First-principles data

Formula  Case  Method  Remark  Result
a-TiO₂ slab with 4.1 surface OH per nm²  reaction O-H* + Hf(MeCp)2Me2 → O-Hf(MeCp)2Me* + CH4 (Hf(MeCp)2Me2 = dimethylbis(methylcyclopentadienyl)hafnium), supercell area 1.46 nm², p_gas = 10 Pa  transition-state theory on HSE06-D3(BJ)//r2SCAN+rVV10  r2SCAN+rVV10 missed its lab check on sticking probabilities; one patch of a glass that a learned potential made  Arrhenius activation energy of the reaction from the adsorbed state (250 °C) 0.31 eV; log10 of the rate constant of the reaction from the adsorbed state in s⁻¹ (250 °C) 8.8; log10 of the reverse rate constant in s⁻¹ (250 °C) -10.6; log10 of the reaction probability per collision (250 °C) 0.0
SiHCl* → SiCl* + H* on Rh(111)  -  r2SCAN+rVV10//rev-vdW-DF2  not checked against measurements; the slab's lower magnetic state isn't used  reaction energy (each species adsorbed separately) -0.77 eV